Task: estimate the GGA-PBE result for a neutral tungsten vacancy defect in Nb1 S4 W1 [#59] (supercell of 24 atoms).
Answer: near-Fermi-level density of states (DOS, window half-width ≈ 0.4 eV) 0.448 states/eV per atom